First-principles data

formula & space group & system & theory & remark & result \\
\hline
Hf1 Se8 Sn1 Zr2 & P$\bar{3}$m1 & Hf-site vanadium, on 1 of 4 sublattice sites & optB88-vdW & doubtful & M$_{tot}$ per cell 1.008 μ_B \\
ordered Ga$_{0.75}$Al$_{0.25}$N & P3m1 & N-site C (C$_{N}$) (site 8 of 8), dopant: C, 12.5% & MS2 & doubtful & M$_{tot}$ per cell 0.282 μ_B; max. atomic spin moment m$_{s}$ 0.087 μ_B \\
Cs1 F6 Hg1 Sc1 & P312 & F-site O (O$_{F}$), dopant: O, 5.56% & r²SCAN & - & M$_{tot}$ per cell 1 μ_B; max. atomic spin moment m$_{s}$ 0.874 μ_B \\
2H delafossite CuAlO$_{2}$ & - & Al-site Se (Se$_{Al}$), on 1 of 8 sublattice sites & MVS & - & M$_{tot}$ per cell 1.003 μ_B; max. atomic spin moment m$_{s}$ 0.428 μ_B \\
B1 H1 O4 Zn2 & P2$_{1}$ & Zn-site Cu (Cu$_{Zn}$) (site 2 of 2), on 1 of 8 sublattice sites & r²SCAN & - & M$_{tot}$ per cell 1 μ_B; max. atomic spin moment m$_{s}$ 0.698 μ_B \\
cubic SrTiO$_{3}$ & - & Sr-site Hf (Hf$_{Sr}$), on 1 of 8 sublattice sites & r²SCAN & doubtful: the moment doesn't fit the electron count, so bands are partly filled on this k-mesh & M$_{tot}$ per cell 0.667 μ_B; max. atomic spin moment m$_{s}$ 0.062 μ_B \\
β-PbO2 & P42/mnm & Sc substituting for Pb, 1 in 8 & HSE & doubtful & M$_{tot}$ per cell 1 μ_B; max. atomic spin moment m$_{s}$ 0.195 μ_B \\
Cd3 Mg3 Se4 Te2 & P3m1 & Se-site P (P$_{Se}$) (site 1 of 4), on 1 of 16 sublattice sites & r²SCAN+D3(BJ) & doubtful: the moment doesn't fit the electron count, so bands are partly filled on this k-mesh & M$_{tot}$ per cell 0.555 μ_B; max. atomic spin moment m$_{s}$ 0.066 μ_B \\
Cl6 K1 Na1 Sn2 & R3 & neutral Na on the Sn site (Na$_{Sn}$) (6-fold site), 30 atoms/cell & r²SCAN+D3(BJ)-ATM & - & M$_{tot}$ per cell 1 μ_B; max. atomic spin moment m$_{s}$ 0.290 μ_B \\
Ba1 F6 Rh1 & R$\bar{3}$m & F-site O (O$_{F}$), dopant: O, 5.56% & HSE & doubtful & M$_{tot}$ per cell 0.000 μ_B; max. atomic spin moment m$_{s}$ 0.792 μ_B \\
Au2 Sn1 U1 & R$\bar{3}$m & Sn-site As (As$_{Sn}$), on 1 of 8 sublattice sites & r²SCAN & - & M$_{tot}$ per cell 0.000 μ_B \\
VPt3 & Pm-3m & Y substituting for V, 1 in 8 & r²SCAN & doubtful & M$_{tot}$ per cell 8.628 μ_B \\